Compound, Space group, Case, Functional, Remark, Result, experiment
C10H9N3, No. 2, under 1 GPa, HSE06+D3, doubtful, m_e* 5.70 m_0, -
FeCoSi, No. 194, -, DFT (LDA), -, calculated band gap 0.00 eV, -
Fe3As2O8, No. 2, biaxially strained by -1% in the (001) plane, hybrid DFT (HSE06), -, net magnetic moment μ 0.92 Bohr magnetons per atom, -
Ta6PtAl2, No. 189, -, DFT (r2SCAN), -, ΔH_f -0.25 eV atom⁻¹, -
cubic LaCuO3, -, under 16 GPa, DFT (r2SCAN), -, average DOS within approximately ±0.2 eV of the Fermi level 0.203 states/eV per atom, -
Sn2ZnO2Cl2, No. 12, -, DFT (r2SCAN), -, calculated band gap 2.66 eV, -
MoRh6Ga, No. 123, -, DFT (PBEsol), -, softest optical mode frequency at q = 0 (negative if unstable) 114.3 1/cm, -
BaLaAl2O6, No. 123, -, MS-B86bl, -, average DOS within approximately ±0.2 eV of the Fermi level 0.728 states/eV per atom, -
TaHf7N4, No. 156, biaxially strained by -1.6% in the (0001) plane, DFT (r2SCAN), -, average DOS within approximately ±0.4 eV of the Fermi level 0.518 states/eV per atom; energy difference ΔE with respect to the unstrained lattice 10.99 meV atom⁻¹; mean in-plane stress σ_∥ (positive = tensile) -7.289 GPa, -
Y5AgSe8, No. 82, -, DFT (PBEsol), -, median energy of optical excitations 3.982 eV, -
AgNi3Cu2, No. 164, -, MVS, -, average DOS within approximately ±0.4 eV of the Fermi level 1.056 states/eV per atom; spin polarisation in the vicinity of the Fermi level -70.02 %; largest local magnetic moment (spin contribution) 0.581 μ_B, -
Ba6ZnAu, No. 139, -, DFT (PBEsol), -, average DOS within approximately ±0.2 eV of the Fermi level 1.171 states/eV per atom, -
alpha-mercuric sulfide, -, "(11-20) in-plane biaxial strain of +1.5%, no out-of-plane cell relaxation", HSE06+D3, doubtful: two programs disagree under rev-vdW-DF2, calculated lowest direct bandgap 2.714 eV, unstrained HgS (P3121): band gap = 2.1 eV (red form)
ordered Sr0.5Ca0.5O, No. 166, biaxially strained by -1% in the (0001) plane, DFT (PBEsol), -, hole effective mass (harmonic mean over directions) 0.804 m_0; energy difference ΔE with respect to the unstrained lattice 2.188 meV atom⁻¹; mean in-plane stress σ_∥ (positive = tensile) -2.149 GPa, -
In5GaAs3Sb3, No. 156, -, DFT (PBEsol), -, volume 30.5 Å³/atom, -
TiCrIrZn, No. 216, -3% uniaxial strain parallel to [001], PET-OMat-S (machine-learned potential), -, energy difference ΔE with respect to the unstrained lattice 6.252 meV atom⁻¹; uniaxial normal stress (compression negative) -4.824 GPa, -
TiTaMoIr, No. 216, -, DFT (PBEsol), without LO-TO splitting, highest-frequency Γ mode without LO–TO splitting 249 1/cm, -
Pb2AlNbO6, Fm-3m, -1.2% uniaxial strain along [110], hybrid DFT (HSE06), -, calculated band gap 3.59 eV, -
Zr4WC4, No. 87, -, PET-OMat-S (machine-learned potential), without LO-TO splitting, highest-frequency Γ mode without LO–TO splitting 662 1/cm, -
In4Al3P6Sb, No. 160, -, B3PW91, -, calculated band gap 1.51 eV, -
ordered Sr2Zn0.5Cd0.5Pb2OS6, No. 81, -, HSE12s, doubtful, hole effective mass (harmonic mean over directions) 0.542 m_0, -
LaTaN2O, No. 69, -, SCAN, -, m_e* 0.37 m_0, -
Ru2BiO6, No. 162, biaxially strained by +3% in the (0001) plane, DFT (r2SCAN), -, volume 12.7 Å³/atom, -
WCr2PtN, No. 123, -, WC, -, net magnetic moment μ 0.00 Bohr magnetons per atom, -